| Compound | Symmetry | System | Method | Remark | Magnetization M [μ_B/atom] |
|---|---|---|---|---|---|
| UAg2Si2 | I4/mmm | - | DFT (PBEsol) | - | 0.00 |
| Mn3FePt4 | P4/mmm | on the lattice of Mn3FeCo4 | TASK | - | 2.11 |
| Cs₂CaMn₂Te₄ | C2/m | - | HSE06 hybrid DFT | - | 0.00 |
| LiCe2OsO6 | P21/c | - | r2SCAN meta-GGA | - | 0.10 |
| Co₃Sn₂AgIn₂ | R3m | - | DFT-LDA | - | 0.13 |
| NaLaNi₆O₈ | R3̄ | - | PBE+U | - | 0.00 |
| NiMoF6 | R-3 | - | LDA+U | - | 0.00 |
| Ni₃AuCu₂ | P6/mmm | - | EV93 | doubtful | 0.20 |
| IrTl₂PO₈ | Cmmm | - | r2SCAN+SOC | - | 0.12 |
| PtNO2F6 | Cmmm | -0.8% uniaxial strain along [010] | r2SCAN+D3(BJ) | - | 0.10 |
| Fe2Co4Si3Ge | Pmm2 | +2% uniaxial strain along [001] | TM | - | 0.46 |
| Na₂AuCoO₄ | Pm | under an applied pressure of 8 GPa | LMBJ | - | 0.00 |
| Zr₂TaMn₃ | P4/mmm | under uniaxial strain of +0.8% in the [001] direction | optPBE-vdW | - | 0.16 |
| BiTl₂FeO₆ | P1 | collinear up-up-down state | r2SCAN meta-GGA | - | 0.17 |
| Mn₄Fe₃Ni | Fmmm | - | vdW-DF | - | 1.47 |
| CoRu₂Sb | Fm3̄m | biaxially strained by +3% in the (111) plane, cell otherwise fixed | HSE06 hybrid DFT | - | 0.57 |